HSE06 predicts that interstitial hydrogen near the interface of a pseudomorphic Si₀.₅Ge₀.₅ layer on Si(001) (1.4 Å into the Si from interface 1, bonded to 2 Si at charge +1, bonded to 1 Si at charge -1) (remark: one site in one model; a metastable level; this method missed its lab check) has a +1/0 CTL relative to the Si₀.₅Ge₀.₅ VBM of 0.46 eV, a thermodynamic transition level (+1/0), energy below the conduction band edge of Si₀.₅Ge₀.₅ of 0.28 eV, an ε(+1/0) − E_VBM, Si of 0.97 eV and a CTL (+1/0) depth below the Si CBM of 0.16 eV.